First-principles data

Within r2SCAN-D4/SMD//B3LYP-D4 with no outer waters, the aqueous conversion of [Zr(NO3)(OH)(H2O)5]²⁺ (dodecahedral, singlet, ligand bound by 2 O) to [Zr(NO3)(OH)(H2O)6]²⁺ (dodecahedral, singlet, ligand bound by 1 O) (balanced by liquid water; ligand, in any protonation state: nitrate) (remark: not checked against measurements) is found to have a ΔG⦵ at 25 °C of 15.5 kJ mol⁻¹.
Within HSE06 ΔSCF on r2SCAN+rVV10 geometries, a Si atom (in C8H11O2Si; bonded to 2 O and C, and to O of the surface) of reacted SiPh(OMe)3 (split into C8H11O2Si (on O) and CH3O (on Si)) on dried amorphous SiO2, with strained, exposed Si and 1.4 free OH per nm² (coverage 0.69 per nm²) (remark: not checked against measurements; one small patch, and a learned potential made the glass; the surface is metastable, as it has a lower form; other products may be lower) is found to have a core-level Si 2p3/2 binding-energy shift (relative to Si bonded to 3 O and C in gaseous SiPh(OMe)3) of -0.37 eV.